Calculated properties

- amorphous InGaZnO4 with a low mass density of 5.53 g cm⁻³, O atom (bonded to 2 In and 2 Ga at 1.88 to 2.24 Å), defect-free, quenched sample 8: r²SCAN with semicore states (remark: such values missed their lab check; a learned potential made the glass) C_Q(¹⁷O) 2.54 MHz
- In-Ga-Zn oxide (amorphous, 2:3:1 metal atomic ratio), O atom (bonded to 1 In and 2 Ga; 3.88 Å from the defect) at interstitial H (charge -1; as H on metal; nearest metals In at 1.8 Å, In at 2.1 Å, Ga at 2.9 Å, In at 3.0 Å and Ga at 3.4 Å): LAK on r²SCAN geometries (remark: such values missed their lab check; a learned potential made the glass; usually not the lowest form at this charge) C_Q(¹⁷O) 5.48 MHz